Computed values

thermal atomic layer deposition of Rh on Rh(211) from Rh(acac)(CO)2 and N2H4, with the metal precursor dosed first (doses: 10 Pa for 2 s then 100 Pa for 10 s, with 5 s purges, acac: acetylacetonate) was studied in a mean-field microkinetic model on r2SCAN+rVV10//rev-vdW-DF2 (worse than guessing on published processes) (remark: this model missed its lab check; every site acts as a step edge in the model; the precursor already loosens a ligand as it lands; the model has no sink for the precursor's carbon, so any that stays limits growth; the slab's lower magnetic state isn't used; self-limited growth), where its net growth per cycle (GPC) of Rh at 300 °C equals 3.6 atoms/nm² and its net growth per cycle (GPC) of Rh at 400 °C equals 3.2 atoms/nm².